Simulation summary

## Co4NiCu3 (R-3m, no. 166), neutral vacant Co site (Va_Co) (next to 6 Co and 6 Cu), 32-atom cell, from the pure elements
PET-OMat-S (machine-learned potential) results
energy of formation: 1.27 eV